Simulation summary

When ordered Sc0.75In0.25N in Pm-3m ((001)-plane biaxial strain: -2.4%) is calculated with PBE (remark: doubtful: the gap is so narrow that the bands may be inverted), the mean electron effective mass is 0.31 m_e.